{"compound": "tetragonal HgZnSn2As4", "space_group": "I-4, #82", "system": "temperature: 300", "method": "HSE06+D3", "remark": "k-mesh untested", "lattice thermal conductivity in its best direction at 300 K by the Boltzmann equation in HSE06 [W/(m K)]": 4.83, "mean lattice thermal conductivity with one isotope of each element at 300 K by the Boltzmann equation in HSE06 [W/(m K)]": 4.66, "lattice thermal conductivity along a at 300 K by the Boltzmann equation in HSE06 [W/(m K)]": 4.83, "lattice thermal conductivity along b at 300 K by the Boltzmann equation in HSE06 [W/(m K)]": 4.83, "lattice thermal conductivity along c at 300 K by the Boltzmann equation in HSE06 [W/(m K)]": 4.12}
{"compound": "trigonal BaIn2Ge2", "space_group": "P-3m1, #164", "method": "Meep, on r2SCAN", "wire-grid extinction ratio at 193 nm [dB]": 6.8, "wire-grid transmittance at 193 nm [%]": 26}
{"compound": "tetragonal Zn3BeO4", "space_group": "I-42m, #121", "method": "PBEsol, with HSE06's band energies", "weighted electron mobility, the mobility times the density-of-states mass to the power 3/2 [cm²/(V s)]": 42, "electron mobility along c, where the crystal is tetragonal, trigonal or hexagonal [cm²/(V s)]": 240}
{"compound": "monoclinic Ba2SrY2Cu2PtO10", "space_group": "C2/m, #12", "system": "temperature: 300", "method": "Boltzmann equation in PET-OMat, on a structure that the potential relaxed and DFT didn't", "remark": "without scattering by spins", "mean lattice thermal conductivity at 300 K by the Boltzmann equation in a learned potential [W/(m K)]": 2.51, "lattice thermal conductivity in its best direction at 300 K by the Boltzmann equation in a learned potential [W/(m K)]": 2.94, "lattice thermal conductivity in its worst direction at 300 K by the Boltzmann equation in a learned potential [W/(m K)]": 1.82, "ratio of the best direction's lattice thermal conductivity to the worst's at 300 K by the Boltzmann equation in a learned potential": 1.62, "mean lattice thermal conductivity with one isotope of each element at 300 K by the Boltzmann equation in a learned potential [W/(m K)]": 2.52, "lattice thermal conductivity along a at 300 K by the Boltzmann equation in a learned potential [W/(m K)]": 2.48}